Simulation summary

[HSE06 (partly with r2SCAN force constants) + T-matrix and Boltzmann transport] cubic diamond (C), N_C defect, charge -1, no free-carrier scattering (remark: the same calculation in r2SCAN missed its lab check on dopants that give free carriers; from a small supercell, whose images affect the defect strongly): lattice thermal conductivity at 300 K (1e17 defects/cm³) = 2610 W/(m K), lattice thermal conductivity at 300 K (1e18 defects/cm³) = 2530 W/(m K), lattice thermal conductivity at 300 K (1e19 defects/cm³) = 2030 W/(m K), lattice thermal conductivity at 300 K (1e20 defects/cm³) = 1030 W/(m K), lattice thermal conductivity at 300 K (1e21 defects/cm³) = 397 W/(m K)
[r2SCAN + T-matrix and Boltzmann transport] monoclinic Ga2O3, N_O defect, threefold (two tetrahedral Ga neighbors) O site, charge -1, no free-carrier scattering, 1e20 defects/cm³, averaged over directions (remark: this method missed its lab check on dopants that give free carriers): lattice thermal conductivity at 300 K (with only the defect's mass change) = 18.7 W/(m K)
[r2SCAN + T-matrix and Boltzmann transport] 3C-SiC (#216), Ca_C defect, charge +3, 1 unpaired electron, Ca relaxed off the site, no free-carrier scattering (remark: this method missed its lab check on dopants that give free carriers; the defect's scattering is probably a little low; leaves out scattering by the defect's spin or reorientation; may not be converged in the phonon mesh; rough, as it's largely extrapolated to long waves): lattice thermal conductivity at 300 K (1e21 defects/cm³) = 69.0 W/(m K)
[HSE06 (partly with r2SCAN force constants) + T-matrix and Boltzmann transport] zinc-blende BP (F-43m), interstitial Li, charge +1, no free-carrier scattering, 1e20 defects/cm³ (remark: the same calculation in r2SCAN missed its lab check on dopants that give free carriers): lattice thermal conductivity at 300 K (free paths limited by boundaries to 20 nm) = 31.9 W/(m K), lattice thermal conductivity at 300 K (free paths limited by boundaries to 100 nm) = 89.7 W/(m K), lattice thermal conductivity at 300 K (free paths limited by boundaries to 1000 nm) = 223 W/(m K)
[r2SCAN + T-matrix and Boltzmann transport] w-AlN, H_N defect, charge -1, 1 unpaired electron, H relaxed off the site, like an interstitial beside a vacancy, no free-carrier scattering, 1e20 defects/cm³, averaged over directions (remark: this method missed its lab check on dopants that give free carriers; the defect's scattering is probably a little low; leaves out scattering by the defect's spin or reorientation; the change in the bonds probably reaches beyond the atoms calculated): lattice thermal conductivity at 300 K (with only the defect's force-constant change) = 105 W/(m K)
[PBEsol (partly with r2SCAN force constants) + T-matrix and Boltzmann transport] BN (#216), Si_N defect, charge +2, 3 unpaired electrons, no free-carrier scattering, 1e20 defects/cm³ (remark: the same calculation in r2SCAN missed its lab check on dopants that give free carriers; the defect's scattering is probably a little low; leaves out scattering by the defect's spin or reorientation; from a small supercell, whose images affect the defect strongly): lattice thermal conductivity at 300 K (free paths limited by boundaries to 20 nm) = 55.3 W/(m K), lattice thermal conductivity at 300 K (free paths limited by boundaries to 100 nm) = 132 W/(m K), lattice thermal conductivity at 300 K (free paths limited by boundaries to 1000 nm) = 251 W/(m K)
[r2SCAN + T-matrix and Boltzmann transport] β-Si3N4 (P63/m), As on Si's site, charge -1, As relaxed off the site, like an interstitial beside a vacancy, no free-carrier scattering, 1e20 defects/cm³ (remark: this method missed its lab check on dopants that give free carriers; the defect's scattering is probably a little low; may not be converged in the phonon mesh; this method makes the pure crystal's conductivity far too high): lattice thermal conductivity at 300 K (perpendicular to c) = 65.5 W/(m K), lattice thermal conductivity at 300 K (along c) = 116 W/(m K)
[r2SCAN + T-matrix and Boltzmann transport] ZnInGaO4 (#160), Al_In defect, ordered model, neutral, 1e20 defects/cm³, averaged over directions (remark: this method missed its lab check; the real, disordered material conducts heat much less well): lattice thermal conductivity at 300 K (with only the defect's mass change) = 23.1 W/(m K), lattice thermal conductivity at 300 K (with only the defect's force-constant change) = 23.9 W/(m K)
[HSE06 (partly with r2SCAN force constants) + T-matrix and Boltzmann transport] rock-salt MgO, Li_Mg defect, charge -1, no free-carrier scattering, 1e20 defects/cm³ (remark: the same calculation in r2SCAN missed its lab check on dopants that give free carriers; the defect's scattering is probably a little low): lattice thermal conductivity at 300 K (free paths limited by boundaries to 20 nm) = 18.3 W/(m K), lattice thermal conductivity at 300 K (free paths limited by boundaries to 100 nm) = 30.0 W/(m K), lattice thermal conductivity at 300 K (free paths limited by boundaries to 1000 nm) = 41.1 W/(m K)
[HSE06 (partly with r2SCAN force constants) + T-matrix and Boltzmann transport] zinc-blende AlAs (#216), Be_Al defect, charge -1, no free-carrier scattering (remark: the same calculation in r2SCAN missed its lab check on dopants that give free carriers; the defect's scattering is probably a little low): lattice thermal conductivity at 300 K (1e17 defects/cm³) = 100 W/(m K), lattice thermal conductivity at 300 K (1e18 defects/cm³) = 99.7 W/(m K), lattice thermal conductivity at 300 K (1e19 defects/cm³) = 96.1 W/(m K), lattice thermal conductivity at 300 K (1e20 defects/cm³) = 75.6 W/(m K), lattice thermal conductivity at 300 K (1e21 defects/cm³) = 39.0 W/(m K)
[HSE06 (partly with r2SCAN force constants) + T-matrix and Boltzmann transport] diamond-cubic Ge (#227), Li_Ge defect, charge -3, Li relaxed off the site, like an interstitial beside a vacancy, no free-carrier scattering, 1e20 defects/cm³ (remark: the same calculation in r2SCAN missed its lab check on dopants that give free carriers; rough, as its electronic state depends on the k-points; rough, as an atom is too loosely held to be harmonic): lattice thermal conductivity at 300 K (with only the defect's mass change) = 56.1 W/(m K), lattice thermal conductivity at 300 K (with only the defect's force-constant change) = 24.3 W/(m K)
[HSE06 (partly with r2SCAN force constants) + T-matrix and Boltzmann transport] wurtzite GaN (P63mc), Sb on Ga's site, charge +2, no free-carrier scattering, 1e20 defects/cm³, averaged over directions (remark: the same calculation in r2SCAN missed its lab check on dopants that give free carriers; the defect's scattering is probably a little low): lattice thermal conductivity at 300 K (free paths limited by boundaries to 20 nm) = 17.4 W/(m K), lattice thermal conductivity at 300 K (free paths limited by boundaries to 100 nm) = 40.9 W/(m K), lattice thermal conductivity at 300 K (free paths limited by boundaries to 1000 nm) = 84.8 W/(m K)
[HSE06 (partly with r2SCAN force constants) + T-matrix and Boltzmann transport] zinc-blende Ge0.5Si0.5 (#216), W_Ge defect, ordered model, neutral, 2 unpaired electrons, 1e20 defects/cm³ (remark: the same calculation in r2SCAN missed its lab check; leaves out scattering by the defect's spin or reorientation; from a small supercell, whose images affect the defect strongly; the real, disordered material conducts heat much less well): lattice thermal conductivity at 300 K (free paths limited by boundaries to 20 nm) = 7.53 W/(m K), lattice thermal conductivity at 300 K (free paths limited by boundaries to 100 nm) = 14.5 W/(m K), lattice thermal conductivity at 300 K (free paths limited by boundaries to 1000 nm) = 24.0 W/(m K)
[PBEsol (partly with r2SCAN force constants) + T-matrix and Boltzmann transport] zinc-blende GaP (F-43m), As on P's site, neutral, 1e20 defects/cm³ (remark: the same calculation in r2SCAN missed its lab check): lattice thermal conductivity at 300 K (with only the defect's mass change) = 66.3 W/(m K), lattice thermal conductivity at 300 K (with only the defect's force-constant change) = 93.0 W/(m K)
[HSE06 (partly with r2SCAN force constants) + T-matrix and Boltzmann transport] diamond cubic Si (#227), Zr_Si defect, neutral, Zr relaxed off the site, 1e20 defects/cm³ (remark: the same calculation in r2SCAN missed its lab check; from a small supercell, whose images affect the defect strongly): lattice thermal conductivity at 300 K (free paths limited by boundaries to 20 nm) = 11.6 W/(m K), lattice thermal conductivity at 300 K (free paths limited by boundaries to 100 nm) = 19.5 W/(m K), lattice thermal conductivity at 300 K (free paths limited by boundaries to 1000 nm) = 28.9 W/(m K)
[HSE06 (partly with r2SCAN force constants) + T-matrix and Boltzmann transport] α-Al2O3 (#167), C_Al defect, neutral, 1 unpaired electron, C relaxed off the site, averaged over directions (remark: the same calculation in r2SCAN missed its lab check; leaves out scattering by the defect's spin or reorientation): lattice thermal conductivity at 300 K (1e17 defects/cm³) = 37.3 W/(m K), lattice thermal conductivity at 300 K (1e18 defects/cm³) = 37.2 W/(m K), lattice thermal conductivity at 300 K (1e19 defects/cm³) = 36.5 W/(m K), lattice thermal conductivity at 300 K (1e20 defects/cm³) = 31.3 W/(m K), lattice thermal conductivity at 300 K (1e21 defects/cm³) = 19.0 W/(m K)